First-principles data

Within optB88-vdW//rev-vdW-DF2, CF3C(O)O adsorbed on Ir(100) (remark: the same calculation in rev-vdW-DF2 missed its lab check) is found to have a formation energy (against H2O(g), CH4(g), HF(g) and H2(g)) of 3.42 eV.